Simulation summary

Compound, System, Method, Remark, "Segregation energy from the ninth to the sixth atomic layer, negative if favourable [eV]"
"clean strained Si(001)-(2×1), ε_∥ = −3.0%", "neutral Sn atom on Si's site, 2.22 nm² slab cell", RPBE//r2SCAN+rVV10, r2SCAN+rVV10 missed its lab check, -0.03
Si(001)-(2×1):Br, "neutral C atom on Si's site, 2.36 nm² slab cell", r2SCAN+rVV10, this method missed its lab check, -0.03
bare Si(001)(2×1) in a four-dimer periodic model, "neutral Sb atom on Si's site, 1.18 nm² slab cell", r2SCAN+rVV10, this method missed its lab check, -0.23